Computed values

1. Fe5Co3Pt2 [P4/mmm]: SevenNet-l3i5 (machine-learned potential) elastic constant C44 90.68 GPa, Poisson's ratio (Hill average) 0.336, longitudinal speed of sound in a polycrystal 3.761 km/s, transverse speed of sound in a polycrystal 1.868 km/s, elastic Debye temperature 271.0 K
2. SrAg3Al2 [P6/mmm]: DFT (LDA) density of states within about 0.4 eV of the Fermi level 0.473 states/eV per atom
3. Ta2WMoC4 [P3m1], hafnium incorporated on the tantalum sublattice (site 1 of 2), 1-in-8 replacement: DFT (r2SCAN) substitution energy 0.57 eV
4. BaIrPdIn2(1 0 0) surface [P4/nmm], 4.7 Å thick film: HSEsol+SOC (remark: doubtful) density of states within about 0.2 eV of the Fermi level 0.373 states/eV per atom